Simulation summary

formula & functional & remark & electronic energy of reaction [eV] & Gibbs free energy of reaction at 200 °C and 1 bar partial pressure of each gas [eV] & Gibbs free energy of reaction at 300 °C and 1 bar partial pressure of each gas [eV] & Gibbs free energy of reaction at 400 °C and 1 bar partial pressure of each gas [eV] \\
\hline
reaction Mo(PhMe)2(g) + 14 O2(g) → Mo(s) + 14 CO2(g) + 8 H2(g) & optB88-vdW//rev-vdW-DF2 & this method missed its lab check, putting depositions too far uphill & -55.62 & -60.40 & -61.19 & -62.00 \\